First-principles data

- CoSrO6I (space group P312), at the lattice parameters of SrRhO6I: PBEsol (remark: without LO-TO splitting) highest Γ-point phonon frequency 645 cm^-1